Simulation summary

CuPN2 (I-42d, no. 122) by GW (G₀W₀@r2SCAN) → calculated smallest direct band-gap energy Eg,dir 3.54 eV, bandgap calculated with spin–orbit coupling (SOC) 3.25 eV, calculated minimum vertical band gap in the presence of SOC 3.50 eV
MnNi8Al2 (C2/m) by r2SCAN + SOC → orbital moment μL of Mn for spins parallel to [−0.19 0 1] 0.015 μ_B, orbital moment μL of Mn for spins parallel to [0.70 0 1] 0.018 μ_B
Sc2TaMn5B2 (scandium tantalum manganese boride) (P4/mbm, no. 127) by r2SCAN + SOC → magnetocrystalline anisotropy K 1.79 MJ/m³, magneto-crystalline anisotropy energy E_MCA 0.29 meV per magnetic atom, magnetic anisotropy field HK 5.2 T, magnetic hardness parameter κ 1.74, theoretical maximum energy product 148 kJ/m³
Hf3NiIr2Zn2Al (Amm2, no. 38) by r²SCAN → Ir quadrupolar coupling constant CQ (absolute value) 623 MHz, max. NQR freq. (Ir) 312 MHz
KBr(001) with a Ca(111) overlayer by r2SCAN+rVV10 → interfacial separation 3.39 Å
Mg2GeSiN4 (Pmn21, no. 31) by r²SCAN → upper limit of the energy barrier to polarisation reversal 242 meV atom⁻¹, upper bound on the polar well depth 242 meV atom⁻¹, upper limit of the intrinsic coercive field 50.0 MV/cm
RbFe2AuBr8 (rubidium iron gold bromide) (P-1, no. 2) by r2SCAN+U+rVV10 shifted to the HSE06 gap → calculated absorption edge offset above Eg 0.12 eV, η_max of an ideal 0.5 μm thick solar cell (direct transitions only) 12.8 %
BaCoIrAs2 (barium cobalt iridium arsenide) (I-4m2, no. 119), recoil-free γ-ray resonance absorption by iridium-193 by r²SCAN → Ir quadrupole splitting 1.22 mm/s, EFG Vzz (Ir) 7.93 ×10²¹ V/m², asymmetry parameter of the electric field gradient at Ir 0.01
ordered GeSe0.25S0.75 (Pm, no. 6) by r2SCAN+rVV10 shifted to the HSE06 gap → optical absorption coefficient for vertical transitions at a wavelength of 589 nm 27 per μm
NbMoCo6 (P-6m2) by r²SCAN → Curie-Weiss temperature θCW 94 K
La4AuGe (Pnma) by r²SCAN → EFG Vzz (Au) 15.0 ×10²¹ V/m², asymmetry parameter of the electric field gradient at Au 0.12, Au quadrupolar coupling constant CQ (absolute value) 198 MHz, max. NQR freq. (Au) 99.2 MHz
P21/c Ag2SiS3(001) on F-43m BP(100) by r2SCAN+rVV10 with HSE06 band edges → VBO (Ag2SiS3 − BP) -1.12 eV, CBO (Ag2SiS3 − BP) -0.55 eV
Bi2MnTe4 (bismuth manganese telluride) (R-3m, no. 166), neutral Bi vacancy, under bismuth-rich conditions by r2SCAN+rVV10 → defect formation energy (no ionic relaxation) 2.60 eV
Rh-Ir-Cu compound Rh2Ir2Cu (P-3m1, no. 164), recoil-free γ-ray resonance absorption by iridium-193 by r²SCAN → Ir quadrupole splitting 0.46 mm/s, EFG Vzz (Ir) 3.00 ×10²¹ V/m², asymmetry parameter of the electric field gradient at Ir 0.00
BiAuSnTe3 (bismuth gold tin telluride) (P21/m, no. 11) by r2SCAN+rVV10 → EFG Vzz (Au) -9.29 ×10²¹ V/m², asymmetry parameter of the electric field gradient at Au 0.69
Ni-Pd compound Ni5Pd4 (I4/mmm, no. 139) by r2SCAN + SOC → orbital magnetic moment of palladium with spins along c 0.026 μ_B, Pd orbital moment for magnetization along the a axis 0.028 μ_B